With PET-OMat-S (machine-learned potential), we obtain for a neutral carbon vacancy (next to 3 Ti and 3 W) in tungsten titanium carbide (WTi3C4) (R-3m) (32-atom cell, from the pure elements) an energy of formation of 0.04 eV.
Calculations on a neutral tin vacancy (next to 1 C) in Sn3CGe2 (P3m1) (24-atom cell, from the pure elements) with r²SCAN yield an energy of formation of 2.52 eV.
Calculations on a neutral titanium antisite on the zirconium site in ZrTiN2O (Cc) (30-atom cell, from the pure elements) with PBEsol (remark: doubtful: it includes the strain energy of another functional's geometry) yield an energy of formation of 1.21 eV.
Calculations on a neutral native gallium interstitial in indium gallium magnesium oxide (InGaMgO4) (R3m) (28-atom cell, from the pure elements) with PBE+D3(BJ) (remark: doubtful: it includes the strain energy of another functional's geometry) yield an energy of formation of 5.59 eV.
With r²SCAN, we obtain for a neutral phosphorus vacancy (site 1 of 2) in strontium zirconium nickel phosphide (SrZrNi4P4) (C2/m) (30-atom cell, from the pure elements) an energy of formation of 2.34 eV.
Calculations on a neutral aluminum vacancy in AlTaN2O (Cc) (40-atom cell, from the pure elements) with PBE yield an energy of formation of 10.42 eV.
Calculations on a neutral titanium antisite on the molybdenum site (site 1 of 2) in tungsten titanium molybdenum telluride (WTiMo2Te8) (P3m1) (36-atom cell, from the pure elements) with rev-vdW-DF2 yield an energy of formation of -0.63 eV.
Calculations on a neutral nickel vacancy in Fe7Ni intermetallic (Cmmm) (32-atom cell, Ni-rich) with PBEsol yield an energy of formation of 1.96 eV.
With rev-vdW-DF2, we obtain for a neutral platinum vacancy in PtPdSe2S2 (P2_1) (24-atom cell, from the pure elements) an energy of formation of 1.76 eV.
With PET-OMat-S (machine-learned potential), we obtain for a neutral Br vacancy in Cs4PBr (R-3m) (24-atom cell, from the pure elements) an energy of formation of 3.86 eV.
Calculations on a neutral Hf vacancy in Hf2TaC3 (I4/mmm) (30-atom cell, from the pure elements) with SevenNet-l3i5 (machine-learned potential) yield an energy of formation of 6.99 eV.
Calculations on a neutral tellurium antisite on the lead site (next to 3 Se and 3 Te) in Pb2SeTe (R-3m) (32-atom cell, from the pure elements) with PET-OMat-S (machine-learned potential) yield an energy of formation of 1.78 eV.
Calculations on a neutral selenium vacancy in Ga4TeSeS2 (R3m) (32-atom cell, from the pure elements) with LDA yield an energy of formation of 2.94 eV.
Calculations on a neutral silicon antisite on the titanium site in titanium iridium silicide (TiIrSi) (Pnma) (24-atom cell, from the pure elements) with PBEsol yield an energy of formation of 3.15 eV.
Calculations on a neutral carbon vacancy (site 1 of 3) in hafnium niobium carbide (Hf5NbC6) (P-3m1) (48-atom cell, from the pure elements) with r2SCAN+rVV10 yield an energy of formation of 2.00 eV.
Calculations on a neutral oxygen vacancy (site 3 of 3) in zirconium tin oxide (ZrSn3O8) (Immm) (24-atom cell, from the pure elements) with SevenNet-l3i5 (machine-learned potential) yield an energy of formation of 4.29 eV.
With PBEsol, we obtain for a neutral boron vacancy (site 2 of 2) in scandium tantalum boride (ScTaB4) (Pmmm) (24-atom cell, from the pure elements) an energy of formation of 3.29 eV.
Calculations on a neutral selenium vacancy in silver aluminum gallium selenide (Ag2AlGaSe4) (I-4) (40-atom cell, from the pure elements) with RPBE (remark: doubtful: it includes the strain energy of another functional's geometry) yield an energy of formation of 2.30 eV.
With BLYP, we obtain for neutral copper at an interstitial site in calcium magnesium zinc arsenide (CaMgZn4As4) (P-1) (30-atom cell, from the pure elements) (remark: doubtful: it includes the strain energy of another functional's geometry) an energy of formation of 2.12 eV.
With r²SCAN, we obtain for a neutral carbon vacancy (next to 6 Zr) in zirconium titanium carbide (Zr3TiC4) (Pm-3m) (32-atom cell, from the pure elements) an energy of formation of 1.50 eV.
Calculations on a neutral monovacancy in hcp metallic silver (P6_3/mmc) (36-atom cell, from the pure elements) with r2SCAN+rVV10 (remark: doubtful: it includes the strain energy of another functional's geometry) yield an energy of formation of 0.93 eV. In the lab, Ag (fcc, Fm-3m) shows a vacancy formation energy of 1.06 eV (quenching).
With optB88-vdW, we obtain for a neutral silicon vacancy in B20 rhodium monosilicide (32-atom cell, Si-rich) (remark: doubtful: it includes the strain energy of another functional's geometry) an energy of formation of 1.31 eV.
With PET-OMat-S (machine-learned potential), we obtain for a neutral chromium vacancy (site 3 of 4) in Cr4S3Se3 (R3) (30-atom cell, from the pure elements) an energy of formation of 2.34 eV.
Calculations on neutral carbon at an interstitial site in face-centered cubic palladium (27-atom cell, from the pure elements) with PET-MAD-S 1.6 (machine-learned potential) yield an energy of formation of 0.58 eV.
With PBE+D3(BJ), we obtain for a neutral W vacancy in 2H-WSe2 (P63/mmc) (under +0.8% of biaxial strain in the (0001) plane, 24-atom cell, Se-rich) an energy of formation of 3.17 eV.
With r²SCAN, we obtain for a neutral phosphorus antisite on the arsenic site in Nb2AsP (Imm2) (under +2% of biaxial strain in the (001) plane ({001} on the underlying tetragonal axes), 36-atom cell, from the pure elements) an energy of formation of -0.48 eV.
Calculations on a neutral nitrogen vacancy in rocksalt zirconium(III) nitride (54-atom cell, N-rich) with r²SCAN (remark: doubtful) yield an energy of formation of 3.86 eV.
With r²SCAN, we obtain for a neutral C vacancy (next to 3 Al and 3 Zr) in Al4Zr2C5 (R-3m) (44-atom cell, from the pure elements) an energy of formation of 1.23 eV.
Calculations on a neutral aluminum vacancy (next to 1 Al and 3 Se) in a sheet of Al2SeS (36-atom cell, from the pure elements) with PET-OMat-S+D3(BJ) (machine-learned potential) yield an energy of formation of 1.87 eV.
Calculations on a neutral Sb-on-Te antisite (site 1 of 4) in BiSb3Se2Te4 (Cm) (30-atom cell, from the pure elements) with PET-OMat-S (machine-learned potential) (remark: doubtful: it includes the strain energy of another functional's geometry) yield an energy of formation of 0.68 eV.
With r²SCAN, we obtain for a neutral titanium vacancy in titanium palladium germanide (TiPdGe) (P31m) (27-atom cell, from the pure elements) an energy of formation of 2.38 eV.
With PBE, we obtain for a neutral Ga vacancy (site 2 of 3) in InGa3Se4 (P21/m) (32-atom cell, from the pure elements) (remark: doubtful: it includes the strain energy of another functional's geometry) an energy of formation of 2.51 eV.